DFT results

Crystal, Space group, Theory, Excess enthalpy over a mechanical mixture of I4/mmm Ta2Ru and I4/mmm Nb2Ru [meV/atom]
ordered Ta0.5Nb1.5Ru, No. 38, DFT-LDA, -0.980